First-principles data

## Ba₂LaTaO₆ in R3̄, +1.5% uniaxial strain along [1-100], other dimensions held
hybrid DFT (HSE06) results
average distance from each atom to its closest neighbor: 2.189 angstrom
d_min(O–first shell): 2.003 angstrom
distance from O to its farthest first-shell neighbor: 2.008 angstrom